Calculated properties

am-InGaZnO4, O atom (of a hydroxyl; neighbours Ga at 1.88 Å (which has 4 O), In at 2.23 Å (6 O); H at 0.992 Å; 0.99 Å from the defect) at interstitial H (charge +1; as a hydroxyl; nearest metals Ga at 2.5 Å, Ga at 2.5 Å, In at 2.8 Å, In at 2.8 Å and Ga at 3.2 Å), 1 eV broadening, energy scale calibrated to ZnO's measured peak by r²SCAN with a full core hole (remark: such values missed their lab check; a learned potential made the glass; includes a lasting rearrangement of the glass) -> oxygen K-edge XAS onset (0.25 Mb cross-section threshold) 533.34 eV, intensity-weighted mean energy of the O K-edge absorption (528–548 eV) 539.61 eV, energy position of peak 1 of 3 in the O K-edge X-ray absorption near-edge structure 534.5 eV, O K-edge photoabsorption peak location (no. 2 of 3) 539.2 eV, energy position of peak 3 of 3 in the O K-edge absorption spectrum 545.3 eV